HSE06 hybrid DFT run on Si, interstitial chromium atom neighboring a substitutional zinc dopant, ground-state configuration in each charge state finished: charge-state transition level (0/−1) referenced to the VBM = 0.89 eV, pressure coefficient of ε(0/-1) − E_V = 0 meV/GPa, pressure coefficient of the energy separation from the (0/-1) level up to the CBM = -18 meV/GPa
HSE06 hybrid DFT run on aluminum nitride AlN, chromium atom occupying an aluminum lattice site, net magnetization 4 μB (q = -1), 5 μB (q = -2) finished: charge-state transition level (−1/−2) referenced to the VBM = 5.08 eV, charge-state transition level (−1/−2) under the CBM = 0.52 eV
HSE06 hybrid DFT run on monoclinic ZrO2, scandium atom occupying a zirconium lattice site neighboring a niobium atom occupying a zirconium lattice site, ground-state configuration in each charge state (remark: not checked against measurements) finished: charge-state transition level (0/−1) referenced to the VBM = 4.06 eV, pressure coefficient of ε(0/-1) − E_V = 14 meV/GPa, pressure coefficient of the energy separation from the (0/-1) level up to the CBM = -17 meV/GPa
G₀W₀@r2SCAN + r2SCAN relaxation energies run on Si2CN4 in Aea2, interstitial ruthenium atom (remark: a lower state may be missing; less sure for a partly filled d or f shell; an unsure finite-size correction; the host's gap may be too narrow; not converged with the cell's size; not checked against measurements) finished: charge-state transition level (+2/+1) referenced to the VBM = 2.11 eV